Simulation summary

the reaction HCOOH* → HCOO* + H* on Ru(0001) precovered with 5.9 Cl per nm², 1.02 nm² cell by optB88-vdW//rev-vdW-DF2 (remark: the same calculation in rev-vdW-DF2 missed its lab check on clean surfaces' barriers) -> activation energy (E_a) relative to the adsorbed reactant state 0.42 eV, reverse activation energy relative to the separately adsorbed products 1.07 eV, change in transition-state energy from the clean surface, with both energies relative to the gas 0.02 eV